Formula & System & Theory & Remark & Result \\
\hline
Pd at the Σ13 symmetric tilt grain boundary of fcc Cu with boundary plane (510) and tilt axis [001] & areal solute density 1/0.98 nm⁻² & RPBE & only its sign in r2SCAN was checked against measurements & Rice-Wang change in the work of separation per solute atom (negative if embrittling) (solute at its most stable site on either fracture surface) 0.28 eV \\
the reaction Ni(CO)4(g) + 2 O2(g) → Ni(s) + 4 CO2(g) & - & optB88-vdW//rev-vdW-DF2 & this method missed its lab check, putting depositions too far uphill & electronic reaction energy -9.82 eV; reaction free energy with each gas at 1 bar (200 °C) -9.92 eV; reaction free energy with each gas at 1 bar (300 °C) -9.96 eV; reaction free energy with each gas at 1 bar (400 °C) -10.01 eV \\
Sc adatom on a free-standing 1H-WS2 monolayer with a nearest-neighbour S divacancy in the top layer & - & r2SCAN+rVV10 & this method missed its lab check & binding energy (at its deepest site, against the free atom, positive if bound) 5.05 eV; energy relative to the free atom (at the transition state for passing through) 0.20 eV; energy relative to bulk Sc (at its deepest site) -0.85 eV; energy relative to bulk Sc (at the transition state for passing through) 4.40 eV; energy relative to an adatom on the pristine sheet (at its deepest site) -3.18 eV; energy relative to an adatom on the pristine sheet (at the transition state for passing through) 2.07 eV \\
cubic Y2O3 & Zr–Al complex (Zr(Y)–Al(Y)), charge +1, C1 symmetry, local vibrational mode: the highest of 2 found about its light atoms, mainly a stretch of O-Al & DFT-r2SCAN & its lab check passed, but had no case like this; the structure may be metastable in r2SCAN & harmonic wavenumber 679 cm-1 \\
reaction ZrCpCl2* + Al(CH3)2Cl2* → Zr(CH3)CpCl2* + Al(CH3)Cl2* on Al-terminated D023-ZrAl3(110) & - & optB88-vdW//rev-vdW-DF2 & this method puts whole depositions too far uphill & reaction energy (each species adsorbed separately) 0.15 eV \\
N overlayer of adatoms on Al-terminated Ni2Al3(10-11) & in-plane cell area 1.21 nm² & RPBE//rev-vdW-DF2 & not checked against measurements & mean formation energy per adsorbate (0.8 per nm², against N2(g)) -1.66 eV; mean formation energy per adsorbate (2.5 per nm², against N2(g)) -1.60 eV; mean formation energy per adsorbate (4.1 per nm², against N2(g)) -1.52 eV; mean formation energy per adsorbate (12.4 per nm², against N2(g)) -0.91 eV \\
elementary step Ni(CH2CHCH2)2(ads) → Ni(CH2CHCH2)(CH2CCH2)(ads) + H(ads) on SiCl-precovered (8.6 nm⁻²) δ-Ni2Si(100) with Ni termination, indexed in the b < a < c setting & in-plane cell area 1.05 nm² & harmonic transition-state theory on rev-vdW-DF2 & this method missed its lab check on clean surfaces' barriers; the surface itself rearranges; the layer rearranges into a lower form than its reference; an adsorbed state may be short-lived; the layer has a lower arrangement that the search missed; the layer rearranges into a higher form than its reference, and a lower one may exist; the barrier may be too low, as DFT didn't follow the whole path & log10 of the backward rate constant in s⁻¹ (300 °C, per site at unit coverages) -17.0 \\
CH3CCH3 surface species on tetragonal MoSi2(110) with Mo and Si in the outermost layer & - & r2SCAN+rVV10//rev-vdW-DF2 & the same calculation in rev-vdW-DF2 missed its lab check & formation energy (against CH4(g) and H2(g)) 1.99 eV \\